Q: What does DFT (r2SCAN) give for RhMgSi2 (Cmcm)?
A: The volume is 15.1 Å³/atom.

Q: What does hybrid DFT (HSE06) give for the (10-10) surface plane of Zr6GeSb2 (P-62m) (13.0 Å thick film) (remark: doubtful: it includes the strain energy of another functional's geometry)?
A: The surface energy is 1.66 J/m2.

Q: What does DFT-PBEsol give for the (11-20) surface plane of InCuAg4 (P3m1) (8.8 Å thick film)?
A: The work function is 4.20 eV.

Q: What does optB88-vdW give for a neutral Pt vacancy defect (VPt) in PtRhSr6 (P-31c) (32-atom cell, μ_i = μ_i(pure element)) (remark: doubtful: it includes the strain energy of another functional's geometry)?
A: The formation energy is 2.12 eV.

Task: estimate the r²SCAN+D3(BJ) result for the (100) surface plane of Al2Ga2InP5 (I-4m2) (3.9 Å thick film).
Answer: ionization potential 5.67 eV

Task: estimate the hybrid DFT (HSE06) result for the (010) surface plane of WNbHf2C4 (C2/m) (4.7 Å thick film).
Answer: calculated band gap 0.00 eV

Task: estimate the HISS result for the (100) surface of Pb3S2Se (Immm) (8.4 Å film).
Answer: ionization potential 5.23 eV

Task: estimate the DFT (r2SCAN) result for Hf3ZrC2Sn2 (P3m1).
Answer: calculated band gap 0.00 eV

Task: estimate the PET-OMat-S (machine-learned potential) result for InAl5As6 (P31m).
Answer: volume 24.4 Å³/atom

Task: estimate the DFT-PBEsol result for a neutral O vacancy defect (VO) (site 4 of 4) in NpNaCO5 (Pmn21) (32-atom cell, μ_i = μ_i(pure element)).
Answer: formation energy 4.74 eV

Task: estimate the DFT (r2SCAN) result for the (110) surface plane of Ir4ScY3 (P4/mmm) (6.9 Å thick film).
Answer: surface energy 1.65 J/m2

Q: What does HSE06+D3(BJ) give for Sc replacing Hf (ScHf) (next to 2 S, 1 Se and 3 Te) in Hf3S2SeTe3 (Cm) (1-in-9 replacement)?
A: The density of states within about 0.4 eV of the Fermi level is 0.121 states/eV per atom.